Simulation summary

3C-SiC; DFT-LDA (remark: doubtful: it includes the strain energy of another functional's geometry); E − E(P63mc) -0.82 meV/atom